Simulation summary

crystal & space group & functional & remark & magnetic moment [μB per atom] \\
\hline
Sr$_{3}$Y$_{8}$MnF$_{32}$ & Pm, monoclinic & r2SCAN0 & the magnetic order is undecided & 0.11 \\
Cs$_{3}$Lu$_{2}$Sc$_{7}$Te$_{12}$ & C2/m, monoclinic & r2SCAN+rVV10 & - & 0.00 \\
LiMg$_{14}$InSeS$_{15}$ & P2/m, monoclinic & HSE06 & - & 0.00 \\
pyrochlore neodymium dititanate & - & r2SCAN+U & 4f moments left out & 0.00 \\
Pd$_{4}$In$_{3}$Sn & R3, rhombohedral & PBEsol & - & 0.00 \\
Mg$_{3}$Sc$_{6}$Hf$_{2}$Te$_{16}$ & R3m, rhombohedral & r2SCAN+rVV10 & - & 0.00 \\
CsTa6W3Si18N36 & P-6m2 & r2SCAN & the magnetic order is undecided & 0.02 \\
Co$_{2}$Al$_{2}$Ge & P-3m1, trigonal & r2SCAN & - & 0.00 \\
Cs$_{7}$Ga$_{9}$S$_{16}$ & P2, monoclinic & r2SCAN+rVV10 & - & 0.00 \\
Ta$_{6}$Au$_{5}$C$_{4}$ & R-3m, rhombohedral & r2SCAN & - & 0.00 \\
zinc germanium nitride & P-4m2, tetragonal & r2SCAN & - & 0.00 \\
Re$_{3}$BC & Cmcm, orthorhombic & r2SCAN & - & 0.00 \\
Hf2TiMo3C6 & P63/mcm & r2SCAN & - & 0.00 \\
Ca$_{3}$SbN & Cmcm, orthorhombic & r2SCAN & the magnetic order is undecided & 0.10 \\
kesterite-type CZTS & - & r2SCAN & - & 0.00 \\
Ca$_{3}$Cu$_{12}$BeO$_{16}$ & Fmm2, orthorhombic & HSE06 & - & 0.00 \\